DFT results

r²SCAN run on Pd3As2P4 (Pbca, No. 61), (100) surface (remark: on (100), next to As) finished: adsorption energy ΔE_ads of H2S dissociated into neighboring fragments, calculated with r2SCAN = -1.39 eV
r²SCAN run on ordered Mg2.5Hg0.5PdPt2 (P4/mmm, No. 123), (001) surface (remark: on (001), S next to Hg, H to Pd) finished: adsorption energy ΔE_ads of H2S dissociated into neighboring fragments, calculated with r2SCAN = -0.72 eV
r²SCAN run on Mn3Pd6Pb (P4/mmm), (001) surface (remark: on the Pd side of (001), S next to Pd, H to Mn and Pd) finished: adsorption energy ΔE_ads of H2S dissociated into neighboring fragments, calculated with r2SCAN = -1.15 eV
r²SCAN run on MgPd5Te (P4/mmm, No. 123), (001) surface (remark: on (001), S next to Pd, H to Mg and Pd) finished: adsorption energy ΔE_ads of H2S dissociated into neighboring fragments, calculated with r2SCAN = -0.68 eV